Simulation summary

Formula  Space group  Case  Theory  Remark  Result
tetragonal Sr$_2$Pd$_2$NiBi$_4$  I4/mmm, No. 139  -  GGA-PBE  -  highest spin moment of any atom 0.000 μ_B
Ge7Si  P3m1  -  HSEsol  -  calculated minimum direct band gap 0.632 eV
trigonal hafnium orthosilicate  P$\bar{3}$m1, No. 164  -  GGA-PBEsol  -  directionally averaged hole effective mass (harmonic mean) 1.340 mₑ
tetragonal Ca$_2$ZnN$_2$  I4/mmm, No. 139  -2.4% uniaxial strain along [110]  PET-MAD-S 1.6 (machine-learned potential)  -  strain energy 4.322 meV/atom; axial stress under uniaxial loading (tensile positive) -3.745 GPa
orthorhombic BiYO$_3$  Pmm2, No. 25  -  PBE+D3(BJ)  -  density 6.934 g/cm3; average distance from each atom to its closest neighbor 2.252 Å; length of lattice vector a 3.568 Å; b lattice parameter 4.058 Å; c lattice constant 5.722 Å; ⟨d⟩ from the Y site to its 6 NNs 2.279 Å
MoSeTe  -  2D form  PET-OMAD-S (machine-learned potential)  -  lowest q = 0 optical phonon frequency ν$_{opt}$ (minus sign if imaginary) 135.0 cm^-1
monoclinic Zr$_5$C$_2$N$_3$  C2/m, No. 12  -0.75% uniaxial strain along [100]  GGA-PBEsol  -  calculated energy gap 0.0 eV
tetragonal bismuth oxyselenide  I4/mmm, No. 139  -1.5% uniaxial strain along [001]  GGA-PBE  -  lowest q = 0 optical phonon frequency ν$_{opt}$ (minus sign if imaginary) 26.45 cm^-1
BAlAsSb  Pmm2  +1.5% uniaxial strain along [010], other dimensions held  GGA-PBEsol  -  density of electronic states g(E) within roughly 0.2 eV on either side of the Fermi level 0.073 states/eV per atom; strain energy 2.175 meV/atom; axial stress under uniaxial loading (tensile positive) 2.362 GPa
monoclinic PtPdS$_4$  P2$_1$/c, No. 14  -  LAK  doubtful: it includes the strain energy of another functional's geometry  ΔE$_f$ -0.4 eV atom⁻¹
rhombohedral InGaSeTe  R3m, No. 160  -  r2SCAN+D3(BJ)  doubtful: it includes the strain energy of another functional's geometry  ΔE$_f$ -0.5 eV atom⁻¹
rhombohedral Mn$_2$NiAuPb$_2$  R3m, No. 160  -  LAK  -  net spin moment 1.4 μB per atom